crystal  space group  functional  bulk modulus [GPa]
Be2Ge2PAs3  C2  PET-OMat-S (machine-learned potential)  70